{"compound": "RaIrPtO6", "space_group": "P-31c, #163", "method": "DFT-PBEsol", "enthalpy of formation [eV per atom]": -1.21}
{"compound": "PdNb2Te6", "space_group": "C2/m, #12", "system": "[010] axis strained by -4.5%, remaining dimensions unchanged", "method": "rVV10", "density of states within about 0.2 eV of the Fermi energy [states/eV per atom]": 0.262, "energy difference ΔE with respect to the unstrained lattice [meV per atom]": 17.11, "tension-positive uniaxial stress [GPa]": -4.684}
{"compound": "cubic strontium ferrate(IV)", "system": "-1% equibiaxial strain in (111)", "observed": "unstrained SrFeO3 (cubic perovskite, Pm-3m): ordered moment = 2.7 μB (for Fe, 77 K, stoichiometric, helical order)", "method": "DFT (r2SCAN)", "density of states within about 0.2 eV of the Fermi energy [states/eV per atom]": 0.174, "spin polarization around the Fermi energy [%]": 6.75, "maximum local spin moment [Bohr magnetons]": 3.303, "energy difference ΔE with respect to the unstrained lattice [meV per atom]": 2.797, "⟨σ_∥⟩ (tension positive) [GPa]": -3.540}
{"compound": "Gd2CrO6", "space_group": "I-42m", "method": "DFT-PBEsol", "remark": "doubtful", "m_h* (harmonic average over directions) [m_e]": 2.410}
{"compound": "Nd3Pt2In3", "space_group": "P-62m, #189", "method": "DFT-PBEsol", "magnetic moment [μB per atom]": 1.27}
{"compound": "TaFe6Ga", "space_group": "P4/mmm, #123", "method": "TM", "density of states within about 0.2 eV of the Fermi energy [states/eV per atom]": 0.525, "spin polarization around the Fermi energy [%]": -41.67, "maximum local spin moment [Bohr magnetons]": 2.156}
{"compound": "AgTi4", "space_group": "R-3m", "method": "HSEsol", "density of states within about 0.2 eV of the Fermi energy [states/eV per atom]": 0.768}
{"compound": "Sc4SnGeSe2", "space_group": "P2/m, #10", "method": "WC", "density of states within about 0.2 eV of the Fermi energy [states/eV per atom]": 0.284}